DFT results

Within r²SCAN, Co$_\text{Fe}$ (8-fold site) in Fe$_3$Ni [P2/m] (x_Co = 4.17%) is found to have a N(E) within ~0.4 eV of E$_F$ of 0.660 states/eV per atom, a spin polarisation of the electronic states near the Fermi level of -58.78 %, a total spin magnetic moment of the cell of 72.17 Bohr magnetons and a maximum local spin moment of 2.916 Bohr magnetons. Mn$_\text{Mo}$ in V$_6$WMo [Amm2] (site fraction 1/4) was studied in HSE, where its N(E) within ~0.4 eV of E$_F$ equals 0.858 states/eV per atom. Within HSE, Cd$_\text{W}$ in W$_2$C (tungsten semicarbide) [P-31m] (site fraction 1/18) is found to have a N(E) within ~0.4 eV of E$_F$ of 0.372 states/eV per atom. Va$_\text{Ti}^{0}$ in HfTiAsP [P6$_3$mc] (cell size N$_{atoms}$ = 32) was studied in optB88-vdW, where its N(E) within ~0.4 eV of E$_F$ equals 0.439 states/eV per atom. Cr substituting for Al in FeAl [Pm-3m] (1 in 16) was studied in GGA-PBEsol, where its N(E) within ~0.4 eV of E$_F$ equals 1.091 states/eV per atom, its spin polarisation of the electronic states near the Fermi level equals -51.23 % and its maximum local spin moment equals 0.624 Bohr magnetons. GdRu$_3$B$_2$ [P6/mmm] was studied in PBEsol+U, where its N(E) within ~0.4 eV of E$_F$ equals 0.693 states/eV per atom, its spin polarisation of the electronic states near the Fermi level equals 5.80 % and its maximum local spin moment equals 6.928 Bohr magnetons. Pt$_\text{Au}$ in SrAu$_2$Ga [P6$_3$/mmc] (site fraction 1/16) was studied in r²SCAN+SOC, where its N(E) within ~0.4 eV of E$_F$ equals 0.407 states/eV per atom. Within HSE12, HfIn$_7$Bi$_8$ [C2] (closely spaced dopants) is found to have a N(E) within ~0.4 eV of E$_F$ of 0.395 states/eV per atom. Ag$_\text{Zn}$ (site 3 of 3) in Ti$_2$Zn$_5$Sn [Pbam] (site fraction 1/20) was studied in GGA-PBEsol, where its N(E) within ~0.4 eV of E$_F$ equals 0.459 states/eV per atom. Within GGA-PBEsol, Zr$_\text{Y}$ in YScAg$_4$ [P4/mmm] (site fraction 1/4) is found to have a N(E) within ~0.4 eV of E$_F$ of 0.427 states/eV per atom. A neutral Te vacancy (3-fold site) in LaZrTe3 [C2/m] (30-atom cell) was studied in r²SCAN+SOC, where its N(E) within ~0.4 eV of E$_F$ equals 0.593 states/eV per atom. Va$_\text{Ba}^{0}$ (14-fold site) in Ba$_4$CaAl$_5$Sn [P-6m2] (cell size N$_{atoms}$ = 33) was studied in DFT-LDA, where its N(E) within ~0.4 eV of E$_F$ equals 0.482 states/eV per atom. Within DFT-LDA, In$_4$BSb$_5$ [Cm] is found to have a N(E) within ~0.4 eV of E$_F$ of 0.079 states/eV per atom. Mo2AlC [R3m] was studied in GGA-PBEsol, where its N(E) within ~0.4 eV of E$_F$ equals 0.584 states/eV per atom. Within LDA+SOC, Nb [Im-3m] is found to have a N(E) within ~0.4 eV of E$_F$ of 1.470 states/eV per atom. Within HSE, NbMoAg2Al4 [Pmm2] is found to have a N(E) within ~0.4 eV of E$_F$ of 0.515 states/eV per atom. Within r²SCAN, Ge$_\text{Si}$ (site 5 of 5) in TaW$_4$Si$_{10}$ [I4/mmm] (x_Ge = 5%) is found to have a N(E) within ~0.4 eV of E$_F$ of 0.164 states/eV per atom. Ge$_\text{Nb}^{0}$ (site 2 of 4) in Ti$_2$Nb$_8$Ge$_3$Si$_3$ [P1] (cell size N$_{atoms}$ = 32) was studied in optB88-vdW, where its N(E) within ~0.4 eV of E$_F$ equals 0.644 states/eV per atom. Va$_\text{Fe}^{0}$ (next to 8 Al and 4 Fe) in Fe$_3$Al$_4$ [C2/m] (cell size N$_{atoms}$ = 42) was studied in r²SCAN, where its N(E) within ~0.4 eV of E$_F$ equals 0.404 states/eV per atom, its spin polarisation of the electronic states near the Fermi level equals -33.68 %, its total spin magnetic moment of the cell equals 32.31 Bohr magnetons and its maximum local spin moment equals 2.304 Bohr magnetons. Mo substituting for W in TaWSe4 [P-6m2] (1 in 4) was studied in r²SCAN, where its N(E) within ~0.4 eV of E$_F$ equals 0.361 states/eV per atom. Within GGA-PBEsol, In$_2$GaP$_2$As [P-3m1] is found to have a N(E) within ~0.4 eV of E$_F$ of 0.459 states/eV per atom. Within r²SCAN, Va$_\text{Ge}^{0}$ (5-fold site) in SrMg$_4$Ge$_3$ [P4/mmm] (cell size N$_{atoms}$ = 32) (remark: doubtful: the average over energy may be far from the value at the Fermi level itself, and can even change the other way) is found to have a N(E) within ~0.4 eV of E$_F$ of 0.151 states/eV per atom. Ag$_\text{Ni}$ in FePt$_2$Ni [P4/mmm] (site fraction 1/8) was studied in HSE (remark: doubtful: the run may have ended in a false, metastable or unconverged electronic or spin state), where its N(E) within ~0.4 eV of E$_F$ equals 0.279 states/eV per atom, its spin polarisation of the electronic states near the Fermi level equals -33.98 %, its total spin magnetic moment of the cell equals 42.61 Bohr magnetons and its maximum local spin moment equals 3.726 Bohr magnetons. Within HSE, As$_\text{P}$ (8-fold site) in Sc$_3$P$_2$ [Pnma] (x_As = 6.25%) is found to have a N(E) within ~0.4 eV of E$_F$ of 0.465 states/eV per atom.